DFT results

According to PET-OMAD-S (machine-learned potential), a neutral Mg_Zn center in ordered Mg₀.₈Zn₀.₂Cu in No. 123 (40-atom cell, from the pure elements) has a formation enthalpy of 0.1 eV.

At the r2SCAN level, a neutral Si_Nb center in Ge3 Nb1 Si1 Ti1 in No. 5 (36-atom cell, from the pure elements) shows a formation enthalpy of 4.4 eV.

According to PET-MAD-S 1.6 (machine-learned potential), a neutral Vac_Ru center (site 1 of 2) in Al9 Ni1 Ru2 Ti4 in No. 99 (32-atom cell, from the pure elements) has a formation enthalpy of 1.5 eV.

At the PBEsol level, a neutral Al interstitial in Ga4AlAs3Sb2 in Cm (30-atom cell, from the pure elements) (remark: doubtful) shows a formation enthalpy of 2.3 eV.

At the PBEsol level, a neutral Vac_N center (site 2 of 3) in Al2 As1 B4 N5 in No. 146 (48-atom cell, from the pure elements) shows a formation enthalpy of 4.8 eV.

According to r²SCAN+rVV10, a neutral Vac_Ti center in Si1 Ti1 in No. 65 (32-atom cell, Ti-rich) has a formation enthalpy of 1.6 eV.

According to r2SCAN, a neutral Oᵢ center in Ge1 Hf1 O4 in No. 15 (24-atom cell, from the pure elements) has a formation enthalpy of 2.5 eV.

According to PET-OMat-S (machine-learned potential), a neutral Si_Sn center (site 3 of 5) in Ge2 Si7 Sn5 in No. 1 (42-atom cell, from the pure elements) has a formation enthalpy of -0.1 eV.

At the HSE06 level, a neutral La_Al center (site 2 of 4) in Al8 Cu4 La1 in No. 71 (26-atom cell, from the pure elements) (remark: doubtful: it includes the strain energy of another functional's geometry) shows a formation enthalpy of 2.3 eV.

According to r²SCAN+D3(BJ)-ATM, a neutral Vac_Ge center in Ge2 Li4 N6 Sr3 in No. 12 (45-atom cell, from the pure elements) has a formation enthalpy of 7.4 eV.

At the HSE06 level, a neutral Bi interstitial in Sc5SbBi4 in Immm (30-atom cell, from the pure elements) (remark: doubtful: it includes the strain energy of another functional's geometry) shows a formation enthalpy of 3.8 eV.

According to PBEsol, a neutral Vac_Au center in Au2 Cu1 Ni3 Sn6 in No. 164 (36-atom cell, from the pure elements) has a formation enthalpy of 1.1 eV.

According to r2SCAN, a neutral P interstitial in Ga8P3As2Sb3 in P3m1 (48-atom cell, from the pure elements) has a formation enthalpy of 2.1 eV.

At the OFR2 level, a neutral Srᵢ center in Ag8 Mg1 Sr3 in No. 8 (36-atom cell, from the pure elements) (remark: doubtful: it includes the strain energy of another functional's geometry) shows a formation enthalpy of 0.7 eV.

According to MACE-MPA-0 (machine-learned potential), a neutral Va_C center (site 1 of 3) in monoclinic V₆C₅ in No. 12 (33-atom cell, C-rich) has a formation enthalpy of 1.1 eV.

According to PBEsol, a neutral Auᵢ center in B1 InAs (32-atom cell, As-rich) has a formation enthalpy of 0.2 eV.

At the vdW-DF2 level, a neutral Seᵢ center in K2 Se4 Sn1 Zr1 in No. 10 (32-atom cell, from the pure elements) (remark: doubtful: it includes the strain energy of another functional's geometry) shows a formation enthalpy of 1.9 eV.

At the PBEsol level, a neutral Se-on-S antisite (site 1 of 3) in Zn6S5Se in C2 (36-atom cell, from the pure elements) shows a formation enthalpy of 0.4 eV.

According to HSE06, a neutral Vac_Ge center (site 6 of 8) in Ge8 Si3 Sn1 in No. 25 (24-atom cell, from the pure elements) (remark: doubtful: it includes the strain energy of another functional's geometry) has a formation enthalpy of 2.2 eV.

According to PET-OMat-S (machine-learned potential), a neutral Vac_F center (site 2 of 4) in F3 Ga1 in No. 63 (24-atom cell, Ga-rich) has a formation enthalpy of 1.8 eV.

According to AM05, a neutral Sb_Pd center (site 1 of 4) in Cr2 Pd9 Sb1 in No. 123 (24-atom cell, from the pure elements) (remark: doubtful: it includes the strain energy of another functional's geometry) has a formation enthalpy of 2.0 eV.

According to PBEsol, a neutral Pt_Sb center in Li1 Mg1 Pt1 Sb1 in No. 216 (32-atom cell, from the pure elements) has a formation enthalpy of -0.2 eV.

At the PBEsol level, a neutral Ga_As center (site 2 of 3) in Al2 As3 Ga6 N5 in No. 1 (32-atom cell, from the pure elements) (remark: doubtful: it relaxed to a cell whose proportions differ from the given one's by over 8%) shows a formation enthalpy of 1.1 eV.

According to HSE06, a neutral Vac_Sc center (next to 2 In and 10 Sc) in In1 Sc7 in No. 225 (32-atom cell, Sc-rich) (remark: doubtful: it includes the strain energy of another functional's geometry) has a formation enthalpy of 1.8 eV.